clean, distorted cubic TaN(100) surface, Cl atom (bonded to Ta of the surface; one of 3 alike) of reacted SnCl4 (split into Cl2Sn (on Ta) and 2 × Cl (on Ta)), surface coverage 0.65 nm⁻² by PBEsol ΔSCF on r2SCAN+rVV10 geometries (remark: its lab check passed, but had no case like this; the thin slab distorts; the surface is metastable, as it has a lower form; the slab is probably too thin, so it may be 0.4 eV off; other products may be lower) -> Cl 2p3/2 BE (vs. E_F, one-point calibration to experiment) 198.55 eV
monoclinic HfO2 (space group P21/c), La on Hf's site next to S on O's site, charge 0, spin 1/2, on the O site with 3 Hf at a mean 2.08 Å, about C1 symmetry, nucleus: La with 6 O at 2.24 to 2.45 Å and 1 S at 2.94 Å, part of the defect, 2.94 Å from the atom with the most spin by r2SCAN on HSE06 geometries (remark: this charge is never the stable one) -> integrated spin magnetization in the atom's Voronoi volume 0.025 electrons
breaking by OH⁻ in the presence of N(CH3)4⁺, in water, of the Si-Si bond of an edge Si(OH)2-Si on a ten-atom silicon cage capped with H (a (100)-face cluster model of silicon), explicit solvation by 3 extra waters, 1 molar etchant in preassociated form, associative channel by B3LYP-D4/C-PCM (remark: this method missed its lab check) -> Gibbs free energy increase at 25 °C between the two points that define the ωB97M-V barrier 69.9 kJ/mol
inward hopping of N at the W (100) facet, N coverage 1.2 atoms/nm², from the most stable surface site to the most stable subsurface site up to 2.15 Å deep by RPBE + harmonic transition-state theory on rescaled rev-vdW-DF2 geometries and vibrations (remark: the same calculation in rev-vdW-DF2 missed its lab check) -> log₁₀ k (T = 200 °C, k in s⁻¹) -35.3, log₁₀ k (T = 300 °C, k in s⁻¹) -26.9, log₁₀ k (T = 400 °C, k in s⁻¹) -21.0
orthorhombic Si2CN4 (space group Aea2), Co_{Si} center, growth conditions Δμ_Co = 0 eV and Δμ_Si = -2.98 eV, measured from the elemental solids or gases by r2SCAN with HSE06 band edges (remark: the host itself is unstable; the chemical potentials are unsure; not checked against measurements) -> defect formation energy of the +1 charge state for E_F at the valence band edge 2.17 eV, defect formation energy of the 0 charge state for E_F at the valence band edge 2.73 eV, defect formation energy of the -1 charge state for E_F at the valence band edge 4.31 eV, defect formation energy of the -2 charge state for E_F at the valence band edge 7.53 eV, formation energy with the Fermi level at midgap 1.42 eV
β-Ga2O3, Li_{Ga}–Li_{i}, charge -1, on the Ga site with 6 O at 1.94 to 2.08 Å, atom: Li with 6 O at 1.83 to 2.37 Å and 1 Li at 2.16 Å, part of the defect by r2SCAN meta-GGA -> ground-state partial charge on lithium from Bader analysis 0.86 e
one additional Ar atom incorporated in an amorphous Ta36Si14N50 matrix, averaged over cells, tunneling neglected by PBEsol + harmonic transition-state theory on rescaled r2SCAN geometries and vibrations (remark: not checked against measurements; one hop may have a higher saddle; mostly host atoms move at a saddle, so the prefactor is poor; the glass itself settled at a site, which makes this unsure; the chain of hops may not join up in DFT; leaves out a cell with no converged saddle; for H in metallic glasses such barriers are mostly above the measured ones; a learned potential made the glass; may be off by several orders of magnitude) -> log10 of the diffusion coefficient in m²/s at 25 °C -82.3, log10 of the diffusion coefficient in m²/s at 100 °C -67.1, log10 of the diffusion coefficient in m²/s at 400 °C -40.2
monoclinic ZrO2, Hf_{Zr}–La_{Zr}, charge 0, spin 1/2, about C1 symmetry, nucleus: Zr with 7 O at 2.03 to 2.33 Å, 3.9 Å from the atom with the most spin by PBEsol on HSE06 geometries (remark: a lower, rearranged state exists; the isotropic part is numerically unsure by about 3 MHz; the isotropic part lacks core polarization) -> isotropic hyperfine parameter a for zirconium-91 -1.81 MHz